Computed values

compound	symmetry	method	remark	result
Pd2GaNb	F222, #22	MACE-MPA-0 (machine-learned potential)	doubtful: it relaxed to a cell whose proportions differ from the given one's by over 8%	maximum phonon frequency at Γ (simulation cell) 193.2 cm^-1; energy of mixing ΔE_mix (reference states: NbPd3 and NbGa3, both in space group I4/mmm) 24.87 meV/atom
Zn6ZrLa	P-6m2, #187	MACE-MPA-0 (machine-learned potential)	-	single-crystal elastic constant C44 29.39 GPa; isotropic Poisson ratio (VRH) 0.357; speed of sound (longitudinal, polycrystalline) 3.741 km s⁻¹; vt (polycrystal) 1.763 km s⁻¹; θD from elastic constants 222.5 K
Al2Ni	Cmcm, #63	DFT-PBEsol	-	DOS within ~0.2 eV of EF 0.421 states/eV per atom; intraband plasma frequency ωp (isotropic average) 5.893 eV; mean ρ0 × λ over crystal directions 9.779 10⁻¹⁶ Ω m²
Al7P2As5	R3m, #160	DFT-PBEsol	-	lowest zone-centre optic mode frequency (negative when imaginary) 41.42 cm^-1; ⟨ε∞⟩ 9.140; orientation-averaged phonon thermal conductivity at 300 K 42.17 W/(m·K); 300 K lattice thermal conductivity (LTC) transverse to the c axis 47.02 W/(m·K); lattice thermal conductivity κL along c at 300 K 32.48 W/(m·K); orientation-averaged phonon thermal conductivity at 300 K for isotopically pure material 42.17 W/(m·K)